Calculated properties

Compound  Symmetry  Case  Theory  Remark  Result
monoclinic Mn<sub>2</sub>Fe<sub>3</sub>Co<sub>4</sub>Ni<sub>3</sub>  Cm  neutral Co-site vacancy (next to 5 Co, 4 Mn and 3 Ni), supercell size: 36 atoms  SOGGA  doubtful: the cells may be in different spin or electronic states, so their differences needn't come from the stated change  density of states within about 0.4 eV of the Fermi level 1.401 states/eV per atom; spin polarisation near the Fermi level -15.55 %; net spin moment of the cell 33.18 μB; largest spin moment on one atom 2.280 μB
tetragonal YHf<sub>2</sub>Rh<sub>3</sub>  P4/mmm  -  PBEsol  -  density of states within about 0.4 eV of the Fermi level 0.745 states/eV per atom
hexagonal YbCu<sub>2</sub>  P6<sub>3</sub>/mmc  Au replacing Cu (site 2 of 2), x_Au = 12.5%  WC  doubtful: the average over energy may be far from the value at the Fermi level itself, and can even change the other way  density of states within about 0.4 eV of the Fermi level 3.079 states/eV per atom
tetragonal Y<sub>2</sub>AuZn<sub>7</sub>  P-4m2  neutral Zn antisite on the Y site, supercell size: 30 atoms  r2SCAN+SOC  -  density of states within about 0.4 eV of the Fermi level 0.460 states/eV per atom
rhombohedral Sc<sub>4</sub>Ru<sub>3</sub>Ga  R-3m  neutral Ru antisite on the Sc site (next to 1 Ga, 7 Ru and 6 Sc), supercell size: 32 atoms  HSE06  -  density of states within about 0.4 eV of the Fermi level 0.406 states/eV per atom
tetragonal SrPtAl<sub>6</sub>  P4/mmm  -  LDA  doubtful  density of states within about 0.4 eV of the Fermi level 0.275 states/eV per atom
hexagonal Mg<sub>4</sub>Zn<sub>3</sub>  P6/mmm  -  rev-vdW-DF2  -  density of states within about 0.4 eV of the Fermi level 0.318 states/eV per atom
HfVS2Se2  Cm  neutral Se vacancy (next to 1 Hf and 2 V), 36-atom cell  rVV10  -  density of states within about 0.4 eV of the Fermi level 0.422 states/eV per atom; spin polarisation near the Fermi level 76.16 %; net spin moment of the cell 8 μB; largest spin moment on one atom 1.536 μB
MoAlN2  P3m1  C substituting for N (next to 3 Al and 1 Mo), 5.56% C  r2SCAN+SOC  doubtful: the cells may differ in a second way, such as a distortion that only some of them made, so their differences needn't come from the stated change  density of states within about 0.4 eV of the Fermi level 0.295 states/eV per atom
trigonal Mo<sub>3</sub>VS<sub>5</sub>Se<sub>3</sub>  P3m1  neutral Se-site vacancy (site 2 of 3), supercell size: 36 atoms  r²SCAN  -  density of states within about 0.4 eV of the Fermi level 0.137 states/eV per atom; spin polarisation near the Fermi level -33.97 %; net spin moment of the cell 2.876 μB; largest spin moment on one atom 0.956 μB
monoclinic Au<sub>2</sub>Ag<sub>7</sub>Ga<sub>2</sub>  C2/m  -  vdW-DF2  -  density of states within about 0.4 eV of the Fermi level 0.266 states/eV per atom
B2 RhAl  Pm-3m  -  BEEF-vdW  -  density of states within about 0.4 eV of the Fermi level 0.367 states/eV per atom
monoclinic Ta<sub>2</sub>MoWSe<sub>8</sub>  Pm  -  vdW-DF2  -  density of states within about 0.4 eV of the Fermi level 0.386 states/eV per atom
tetragonal TiMnCu<sub>4</sub>Ga<sub>2</sub>  P4/mmm  Ag replacing Ti, site fraction 1/4  PBEsol  -  density of states within about 0.4 eV of the Fermi level 0.429 states/eV per atom; spin polarisation near the Fermi level 1.81 %; net spin moment of the cell 14.81 μB; largest spin moment on one atom 3.490 μB
VNbCSn  P-3m1  -  HSE06  -  density of states within about 0.4 eV of the Fermi level 0.440 states/eV per atom
rhombohedral Mg<sub>2</sub>Zn<sub>3</sub>Al  R-3m  Li replacing Zn, site fraction 1/12  PBEsol  -  density of states within about 0.4 eV of the Fermi level 0.321 states/eV per atom
CuAl2-type Cr<sub>2</sub>B  -  Br replacing B, site fraction 1/8  r2SCAN+SOC  -  density of states within about 0.4 eV of the Fermi level 0.805 states/eV per atom
tetragonal Sc<sub>2</sub>ZnGa  P4/mmm  Al replacing Ga, site fraction 1/8  HSE06  -  density of states within about 0.4 eV of the Fermi level 0.456 states/eV per atom
Mg2LaZn3  P6/mmm  Cu substituting for Mg, 1 in 12  optB88-vdW  -  density of states within about 0.4 eV of the Fermi level 0.477 states/eV per atom
Ni3ZnSi2  P6/mmm  neutral Zn-on-Si antisite, 36-atom cell  WC  -  density of states within about 0.4 eV of the Fermi level 0.432 states/eV per atom
PdPtSn  P-62m  -  LDA  doubtful  density of states within about 0.4 eV of the Fermi level 0.286 states/eV per atom
monoclinic Mo<sub>2</sub>V<sub>2</sub>Se<sub>7</sub>Te  Cm  neutral H at an interstitial site, supercell size: 24 atoms  vdW-DF2  -  density of states within about 0.4 eV of the Fermi level 0.234 states/eV per atom; spin polarisation near the Fermi level -15.25 %; net spin moment of the cell 2.748 μB; largest spin moment on one atom 0.854 μB
triclinic Ta<sub>2</sub>Nb<sub>4</sub>As<sub>3</sub>P<sub>3</sub>  P1  Hf replacing Nb (site 3 of 4), site fraction 1/16  HISS  -  density of states within about 0.4 eV of the Fermi level 0.161 states/eV per atom
orthorhombic Ti<sub>5</sub>Re<sub>2</sub>Mo  Pmm2  -  PBEsol  -  density of states within about 0.4 eV of the Fermi level 1.247 states/eV per atom; shear modulus (Hill average) 72.71 GPa; Young's modulus (Hill average) 191.7 GPa; highest zone-centre vibration of the computed cell 298.8 cm⁻¹; energy of mixing from Ti5Mo3 and Ti5Re3 in the Pmm2 structure -14.74 meV/atom; Poisson's ratio (Hill average) 0.318
Y2CdGe2  P4/mbm  Sn substituting for Ge, 1 in 12  LDA  -  density of states within about 0.4 eV of the Fermi level 0.332 states/eV per atom
Sr2ZnGa3Al4  P-4m2  Hg substituting for Ga (4-fold site), 1 in 12  optB88-vdW  -  density of states within about 0.4 eV of the Fermi level 0.262 states/eV per atom
tetragonal Sr<sub>3</sub>ScIn<sub>12</sub>  P4/mmm  neutral Sr-site vacancy (site 1 of 2), supercell size: 32 atoms  r²SCAN  -  density of states within about 0.4 eV of the Fermi level 0.496 states/eV per atom
Cu8Al3  C2/m  -  vdW-DF3-opt2  -  density of states within about 0.4 eV of the Fermi level 0.274 states/eV per atom
triclinic Sr<sub>3</sub>NiAg  P-1  neutral B at an interstitial site, supercell size: 30 atoms  vdW-DF2  -  density of states within about 0.4 eV of the Fermi level 0.793 states/eV per atom
trigonal Hf<sub>5</sub>TaC<sub>2</sub>  P3m1  -  r²SCAN  -  density of states within about 0.4 eV of the Fermi level 0.692 states/eV per atom
Cu2HgSiSe2Te2  Fmm2  -  PBEsol  -  density of states within about 0.4 eV of the Fermi level 0.156 states/eV per atom
Au12Cu3Zn  P4/mmm  neutral Au vacancy (site 4 of 5), 32-atom cell  optPBE-vdW  -  density of states within about 0.4 eV of the Fermi level 0.294 states/eV per atom